First-principles data

## (100) BSCl surface [Pnma]
r2SCAN+rVV10 results
surface energy per unit area: 0.14 J/m2

## (01-12) PdSn<sub>4</sub> surface [P3<sub>1</sub>21]
DFT (r2SCAN) results
surface energy per unit area: 0.49 J/m2

## (301) Zr<sub>3</sub>Ru<sub>2</sub>OsB<sub>3</sub> surface [P2/m]
DFT (r2SCAN) results
surface energy per unit area: 3.11 J/m2

## (100) Tl<sub>2</sub>Ba<sub>3</sub>O<sub>6</sub> surface [I4/mmm]
DFT (r2SCAN) results
surface energy per unit area: 0.64 J/m2